| Crystal | System | Theory | Remark | Hill bulk modulus [GPa] | Hill shear modulus [GPa] |
|---|---|---|---|---|---|
| polar orthorhombic (Pca21) ZrO2 with C on 3.12% of the cation sites | stress-free, one quasi-random Zr31CO64 cell | r²SCAN+rVV10 | not checked against measurements | 204 | 101 |
| polar orthorhombic (Pca21) HfO2 with Mn on 3.12% of the cation sites and compensating vacancies on 1.56% of the O sites | stress-free, one quasi-random Hf31MnO63 cell | r²SCAN+rVV10 | not checked against measurements | 222 | 113 |
| gallium and scandium co-doped monoclinic Hf0.5Zr0.5O2 (P21/c) on 6.25% and 6.25% of cation sites respectively, with 3.12% of O sites vacant for charge compensation | stress-free, one quasi-random Hf14Zr14Ga2Sc2O62 cell | r²SCAN+rVV10 | not checked against measurements | 172 | 91 |
| polar orthorhombic Hf0.5Zr0.5O2 doped with 6.25% Al (cation-site basis) with both compensating (1.56%) and uncompensated (1.56%) vacancies on the O sites | stress-free, one quasi-random Hf15Zr15Al2O62 cell | hybrid DFT (HSE06) | not checked against measurements | 195 | 92 |
| polar orthorhombic (Pca21) HfO2 with Fe on 6.25% of the cation sites and compensating vacancies on 1.56% of the O sites | stress-free, one quasi-random Hf30Fe2O63 cell | DFT-PBEsol | not checked against measurements | 194 | 100 |
| polar Pca2₁ phase of ZrO2 with 3.12 cat.% Ca and 6.25 cat.% Nb | stress-free, one quasi-random Zr29Nb2CaO64 cell | hybrid DFT (HSE06) | not checked against measurements | 196 | 105 |
| HfO2, tetragonal, S.G. P42/nmc, cation sites 6.25% Ba and 6.25% Mo | stress-free, one quasi-random Hf28Ba2Mo2O64 cell | r²SCAN+rVV10 | not checked against measurements; the tetragonal cell is distorted, and is tetragonal only on average | 193 | 49 |
| polar Pca2₁ phase of ZrO2 with 9.38 cat.% Sc and 9.38 cat.% V | stress-free, one quasi-random Zr26Sc3V3O64 cell | DFT (LDA) | not checked against measurements | 117 | 73 |
| polar orthorhombic (Pca21) HfO2 with Lu on 12.5% of the cation sites and compensating vacancies on 3.12% of the O sites | stress-free, one quasi-random Hf28Lu4O62 cell | r²SCAN+rVV10 | not checked against measurements | 217 | 96 |
| polar orthorhombic (Pca21) Hf0.5Zr0.5O2 with Zn on 3.12% of the cation sites and compensating vacancies on 1.56% of the O sites | stress-free, one quasi-random Zr16Hf15ZnO63 cell | DFT (r2SCAN) | not checked against measurements | 204 | 104 |
| V/N co-substituted polar orthorhombic HfO2, V at 3.12% of the cation sublattice and N at 1.56% of the anion sublattice | stress-free, one quasi-random Hf31VO63N cell | DFT (LDA) | not checked against measurements | 225 | 116 |
| polar orthorhombic (Pca21) Hf0.5Zr0.5O2 with Mg on 3.12% of the cation sites and W on 3.12% of the cation sites | stress-free, one quasi-random Hf15Zr15MgWO64 cell | DFT-PBEsol | not checked against measurements | 202 | 104 |
| monoclinic (P21/c) ZrO2 with Mg on 3.12% of the cation sites and Ta on 6.25% of the cation sites | stress-free, one quasi-random Zr29Ta2MgO64 cell | r²SCAN+rVV10 | not checked against measurements | 167 | 92 |
| Al,Y-codoped polar orthorhombic (Pca2_1) Hf0.5Zr0.5O2 with Al on 3.12% and Y on 3.12% of the cation sites and compensating vacancies on 1.56% of the O sites | stress-free, one quasi-random Hf15Zr15AlYO63 cell | DFT (LDA) | not checked against measurements | 219 | 104 |
| polar Pca2₁ phase of ZrO2 with 3.12 cat.% Sc and 3.12 cat.% V | stress-free, one quasi-random Zr30ScVO64 cell | DFT-PBEsol | not checked against measurements | 191 | 95 |
| polar orthorhombic (Pca21) Hf0.5Zr0.5O2 with Nd on 12.5% of the cation sites and compensating vacancies on 3.12% of the O sites | stress-free, one quasi-random Hf14Zr14Nd4O62 cell | DFT (r2SCAN) | not checked against measurements | 192 | 85 |
| polar Pca2₁ phase of HfO2 with 3.12 cat.% In and 3.12 cat.% Ta | stress-free, one quasi-random Hf30InTaO64 cell | DFT (LDA) | not checked against measurements | 236 | 118 |
| monoclinic P21/c ZrO2 with 18.8% cation-site Sc doping and 4.69% of O sites vacant for charge compensation | stress-free, one quasi-random Zr26Sc6O61 cell | r²SCAN+rVV10 | not checked against measurements | 187 | 86 |
| tetragonal ZrO2 in P42/nmc with Y at 6.25% and Si at 3.12% of the cation sites and O vacancies at 1.56% of the O sites for charge neutrality | stress-free, one quasi-random Zr29Y2SiO63 cell | r²SCAN+rVV10 | not checked against measurements | 185 | 63 |
| t-phase ZrO2 (P42/nmc) with 9.38% Ca (cation-site basis) and 4.69% compensating O vacancies (O-site basis) | stress-free, one quasi-random Zr29Ca3O61 cell | r²SCAN+rVV10 | not checked against measurements | 190 | 74 |
| polar Pca2₁ phase of ZrO2 with 12.5 cat.% Lu and 12.5 cat.% Ta | stress-free, one quasi-random Zr24Lu4Ta4O64 cell | hybrid DFT (HSE06) | not checked against measurements | 190 | 103 |
| polar orthorhombic (Pca21) ZrO2 with Fe on 12.5% of the cation sites and compensating vacancies on 3.12% of the O sites | stress-free, one quasi-random Zr28Fe4O62 cell | DFT-PBEsol | not checked against measurements | 177 | 76 |
| polar orthorhombic (Pca21) HfO2 with La on 6.25% of the cation sites and Ta on 6.25% of the cation sites | stress-free, one quasi-random Hf28La2Ta2O64 cell | hybrid DFT (HSE06) | not checked against measurements | 204 | 108 |
| Gd,Sc-codoped polar orthorhombic (Pca2_1) ZrO2 with Gd on 6.25% and Sc on 6.25% of the cation sites and compensating vacancies on 3.12% of the O sites | stress-free, one quasi-random Zr28Gd2Sc2O62 cell | hybrid DFT (HSE06) | not checked against measurements; a more distorted form of the stress-free polar phase is lower | 200 | 91 |